We ran WC on Ni$_2$RhSc$_4$ (R$\bar{3}$m, #166) and found that its average DOS within approximately ±0.4 eV of the Fermi level is 0.697 states/eV per atom.
We ran r2SCAN+SOC on In$_3$AuPd$_{12}$ (P4/mmm, #123) and found that its average DOS within approximately ±0.4 eV of the Fermi level is 0.748 states/eV per atom.
When a neutral Se antisite on the Pt site (site 3 of 5) in Pt$_5$Se$_9$Te (P3m1, #156) (60 atoms per supercell) is calculated with HSE06+D3(BJ), the average DOS within approximately ±0.4 eV of the Fermi level is 0.168 states/eV per atom.
When a neutral N monovacancy (site 3 of 3) in W$_3$Ti$_2$N$_5$ (P$\bar{6}$m2, #187) (40 atoms per supercell) is calculated with HSEsol+SOC, the average DOS within approximately ±0.4 eV of the Fermi level is 0.219 states/eV per atom.
When a Cd-for-In substitution in InNi$_3$ (P6$_3$/mmc, #194) (1 in every 6 substituted) is calculated with HSEsol, the average DOS within approximately ±0.4 eV of the Fermi level is 0.377 states/eV per atom, the spin polarization P close to the Fermi level is -30.92 % and the maximum atom-resolved spin moment is 0.698 μB.
When an Al-for-Co substitution in CoHfSi (Pnma, #62) (1 in every 8 substituted) is calculated with vdW-DF-cx, the average DOS within approximately ±0.4 eV of the Fermi level is 0.634 states/eV per atom.
When a neutral La monovacancy in In$_5$RuLa (P4/mmm, #123) (28 atoms per supercell) is calculated with hybrid DFT (HSE06), the average DOS within approximately ±0.4 eV of the Fermi level is 0.437 states/eV per atom.
When Rh$_3$Y$_2$Si (P6$_3$/mmc, #194) is calculated with vdW-DF-C09, the average DOS within approximately ±0.4 eV of the Fermi level is 0.517 states/eV per atom.
When a neutral Mg-on-Co antisite in MgCoNi2C (P4/mmm) (30-atom cell) is calculated with hybrid DFT (HSE06), the average DOS within approximately ±0.4 eV of the Fermi level is 0.293 states/eV per atom.
We ran DFT (LDA) on Fe substituting for Co in Co2Al3Si (Fd-3m) (1 in 8) and found that its average DOS within approximately ±0.4 eV of the Fermi level is 0.327 states/eV per atom.
When a neutral Pt monovacancy in Pt$_3$CaB (P$\bar{6}$m2, #187) (30 atoms per supercell) is calculated with hybrid DFT (HSE06), the average DOS within approximately ±0.4 eV of the Fermi level is 0.159 states/eV per atom.
We ran hybrid DFT (HSE06) on Y$_4$As$_3$Te (P6$_3$/mmc, #194) and found that its average DOS within approximately ±0.4 eV of the Fermi level is 0.216 states/eV per atom.
When Sb substituting for Se (site 2 of 4) in 6R-TaSe2 (R3m) (1 in 16) is calculated with HSE06+D3(BJ), the average DOS within approximately ±0.4 eV of the Fermi level is 0.416 states/eV per atom.
When Al$_3$Ru$_4$W (I4/mmm, #139) is calculated with DFT-PBEsol, the average DOS within approximately ±0.4 eV of the Fermi level is 0.385 states/eV per atom.
When Cl substituting for P in TiPt5P (P4/mmm) (1 in 4) is calculated with SG4, the average DOS within approximately ±0.4 eV of the Fermi level is 0.527 states/eV per atom.
When a Sn-for-Nb substitution (site 1 of 3) in 4H-NbSe$_2$ (P$\bar{6}$m2, #187) (1 in every 16 substituted) is calculated with optPBE-vdW (remark: doubtful: the cells may differ in a second way, such as a distortion that only some of them made, so their differences needn't come from the stated change), the average DOS within approximately ±0.4 eV of the Fermi level is 0.728 states/eV per atom.
When a neutral Te monovacancy in HfTe$_2$ (P$\bar{3}$m1, #164) (27-atom supercell at -2.4% (0001) epitaxial strain) is calculated with rev-vdW-DF2 (remark: doubtful), the average DOS within approximately ±0.4 eV of the Fermi level is 0.449 states/eV per atom.
We ran DFT-PBEsol on AgPd$_3$Ca$_2$Sb$_4$ (P$\bar{4}$m2, #115) and found that its average DOS within approximately ±0.4 eV of the Fermi level is 0.388 states/eV per atom.
We ran vdW-DF2 on a neutral Sc antisite on the Sn site (site 2 of 2) in Sn$_4$CoSc (Fmmm, #69) (24 atoms per supercell) and found that its average DOS within approximately ±0.4 eV of the Fermi level is 0.579 states/eV per atom.
When ZnAu$_4$Sr$_2$Si$_3$ (C222, #21) is calculated with hybrid DFT (HSE06), the average DOS within approximately ±0.4 eV of the Fermi level is 0.329 states/eV per atom.
We ran r2SCAN+rVV10 on a neutral Co antisite on the Fe site in CoFeZr$_4$ (I422, #97) (24 atoms per supercell) and found that its average DOS within approximately ±0.4 eV of the Fermi level is 0.946 states/eV per atom.
We ran DFT-PBEsol on Ta2RuAl3 (P63/mmc) and found that its average DOS within approximately ±0.4 eV of the Fermi level is 0.638 states/eV per atom, its Voigt–Reuss–Hill shear modulus is 104.8 GPa, its polycrystalline Young's modulus (Hill) is 265.9 GPa, its elastic constant C$_{11}$ is 317.4 GPa, its elastic constant C$_{12}$ is 119.2 GPa and its elastic constant C$_{13}$ is 132.6 GPa.
When a Si-for-Cu substitution in Cu$_2$GeS$_3$ (Imm2, #44) (1 in every 10 substituted) is calculated with DFT-PBEsol, the average DOS within approximately ±0.4 eV of the Fermi level is 0.146 states/eV per atom.
We ran DFT (r2SCAN) on a neutral native Ni interstitial in In$_3$NiPt$_2$La$_3$ (P31m, #157) (27 atoms per supercell) (remark: doubtful: the average over energy may be far from the value at the Fermi level itself, and can even change the other way) and found that its average DOS within approximately ±0.4 eV of the Fermi level is 0.613 states/eV per atom.
When Zn$_2$AuPt$_5$ (Pbam, #55) is calculated with DFT-PBEsol, the average DOS within approximately ±0.4 eV of the Fermi level is 0.738 states/eV per atom.
We ran hybrid DFT (HSE06) on a Sn-for-Ga substitution in GaCu$_2$Hf$_2$ (P4/mbm, #127) (1 in every 6 substituted) and found that its average DOS within approximately ±0.4 eV of the Fermi level is 0.402 states/eV per atom.
When an O-for-N substitution in TaMgN$_2$ (I4$_1$/amd, #141) (1 in every 16 substituted) is calculated with MS-B86bl, the average DOS within approximately ±0.4 eV of the Fermi level is 0.175 states/eV per atom.
When a neutral Te vacancy in SrLaTeSe (R3m) (28-atom cell) is calculated with DFT-PBEsol, the average DOS within approximately ±0.4 eV of the Fermi level is 0.549 states/eV per atom.
When a Zr-for-Sr substitution (site 1 of 2) in GaCuSr$_2$ (R3m, #160) (1 in every 14 substituted) is calculated with DFT-PBEsol, the average DOS within approximately ±0.4 eV of the Fermi level is 0.832 states/eV per atom.
We ran r2SCAN+SOC on Mo$_4$As$_3$P (Pm, #6) (remark: doubtful: the average over energy may be far from the value at the Fermi level itself, and can even change the other way) and found that its average DOS within approximately ±0.4 eV of the Fermi level is 0.592 states/eV per atom.
We ran WC on Rh$_3$Ru (Pm$\bar{3}$m, #221) and found that its average DOS within approximately ±0.4 eV of the Fermi level is 1.256 states/eV per atom.
When CuNiSr$_2$Sb$_2$ (P$\bar{6}$m2, #187) is calculated with HSE12s (remark: doubtful), the average DOS within approximately ±0.4 eV of the Fermi level is 0.238 states/eV per atom.